Calculated properties

Formula; Symmetry; Case; Functional; Result
orthorhombic SnHg2STeSe; Cmcm, #63; -; WC; density of states within about 0.4 eV of the Fermi level 0.358 states/eV per atom
orthorhombic Cu4Y3Ge4; Immm, #71; -; vdW-DF2; density of states within about 0.4 eV of the Fermi level 0.246 states/eV per atom
orthorhombic Mo3TiSe6Te2; Imm2, #44; pressure: 8 GPa; vdW-DF-cx; density of states within about 0.4 eV of the Fermi level 0.389 states/eV per atom
tetragonal LGSe; P4/nmm, #129; Pccm atomic arrangement with 0% mixed pairs; rev-vdW-DF2; "density of states within about 0.4 eV of the Fermi level 0.592 states/eV per atom; energy relative to the Ibam order 290.7 meV/atom"
orthorhombic tantalum digermanide; Pnma, #62; -; SOGGA; density of states within about 0.4 eV of the Fermi level 0.470 states/eV per atom
monoclinic WNiSe4; P2/c, #13; -1.5% [100] uniaxial strain; DFT (PBEsol); "density of states within about 0.4 eV of the Fermi level 0.627 states/eV per atom; energy relative to the unstrained cell 1.232 meV/atom; uniaxial stress, positive in tension -1.365 GPa"
triclinic InSbSe4; P-1, #2; -; DFT (PBEsol); density of states within about 0.4 eV of the Fermi level 0.358 states/eV per atom
rhombohedral In7NAs3Bi3; R3m, #160; with the lattice vectors of In7NAs3Sb3; DFT (PBEsol); density of states within about 0.4 eV of the Fermi level 0.172 states/eV per atom
hexagonal Mg6Ba5; P-6m2, #187; -; LDA+SOC; density of states within about 0.4 eV of the Fermi level 1.052 states/eV per atom
orthorhombic Mn5B6; Cmmm, #65; magnetic ordering: ferromagnetic; DFT (r2SCAN); "density of states within about 0.4 eV of the Fermi level 0.333 states/eV per atom; spin polarisation near the Fermi level 12.99 %; largest spin moment on one atom 2.513 μB"
trigonal ordered Sn0.75Si0.75Ge0.5C; P3m1, #156; pressure: 4 GPa; rVV10; density of states within about 0.4 eV of the Fermi level 0.138 states/eV per atom
monoclinic Cu6Ba3SiGe2; C2/m, #12; -; DFT (r2SCAN); density of states within about 0.4 eV of the Fermi level 0.389 states/eV per atom
monoclinic Pt3NiZr4Ge4; Pm, #6; +3% strain along the [010] axis, no transverse cell relaxation; DFT (r2SCAN); "density of states within about 0.4 eV of the Fermi level 0.326 states/eV per atom; energy relative to the unstrained cell 11.85 meV/atom; uniaxial stress, positive in tension 7.517 GPa"
monoclinic TaVMg2N4; P2/m, #10; -; DFT (r2SCAN); "density of states within about 0.4 eV of the Fermi level 0.279 states/eV per atom; largest spin moment on one atom 1.394 μB"
cubic Ni2GeSe4; Fd-3m, #227; -; DFT (r2SCAN); "density of states within about 0.4 eV of the Fermi level 0.660 states/eV per atom; elastic constant C11 78.62 GPa; elastic constant C12 77.81 GPa; elastic constant C44 32.86 GPa"
orthorhombic ordered HfVSi0.5Ge0.5; Cmcm, #63; -; DFT (r2SCAN); density of states within about 0.4 eV of the Fermi level 0.519 states/eV per atom